Calculated properties

compound; case; theory; remark; transition-state level, with the zero of energy at the separated reactants [eV]; transition-state energy relative to the adsorbed state [eV]; ΔE‡ shift of the TS level by the inhibitor (inhibited − uninhibited, best site on each) [eV]
hydroxylated monoclinic HfO2(-111), with 2.3 terminal OH and 2.3 bridging OH per nm²; "reaction O-H* + HfCl4 → O-HfCl3* + HCl at a full inhibitor layer of (dimethylamino)trimethylsilane (bound by SiMe3(NMe2) + H* → SiC3H9* + C2H7N; 3.1 per nm²), 1.31 nm² cell"; rev-vdW-DF2//r2SCAN+rVV10; "not checked against measurements; a higher saddle may lie on the way; an unconfirmed saddle"; 2.79; 3.08; 4.76
clean W(110); "reaction LaCp3 → C15H14La* + H* (by C-H scission; LaCp3 = tris(cyclopentadienyl)lanthanum) at a full inhibitor layer of aniline (bound by aniline → C6H6N* + ½ H2; 2.7 per nm²), 1.48 nm² periodic slab model"; r2SCAN+rVV10; "not checked against measurements; an unconfirmed saddle; the inhibitors move aside, over an unknown barrier"; 0.08; 1.32; 3.57